First-principles data

MACE-MPA-0 (machine-learned potential) run on tungsten(IV) sulfide, nanosheet, uniaxially strained by +6% along a shortest lattice vector, transverse dimensions unchanged finished: strain energy per atom = 30.37 meV/atom, uniaxial membrane stress (negative in compression) = 4.907 N/m